DFT results

- AuLaSn (P6_3mc): r2SCAN mean atomic volume 26.4 A^3/atom
- Cu2IO6 (C2/m): r²SCAN+rVV10 mean atomic volume 11.7 A^3/atom